DFT results

[HSE] wurtzite CdSe, Si_Se center: distance from the Si atom to its nearest neighbour, Cd (charge 0) = 2.56 Å, displacement of the Si atom from the lattice site (charge 0) = 0.06 Å, distance from the Si atom to its nearest neighbour, Cd (charge -1) = 2.51 Å, displacement of the Si atom from the lattice site (charge -1) = 0.07 Å
[DD-RSH-CAM] greenockite (CdS), Si_S center: distance from the Si atom to its nearest neighbour, Cd (charge -1) = 2.51 Å, displacement of the Si atom from the lattice site (charge -1) = 0.08 Å, distance from the Si atom to its nearest neighbour, Cd (charge -2) = 2.47 Å, displacement of the Si atom from the lattice site (charge -2) = 0.04 Å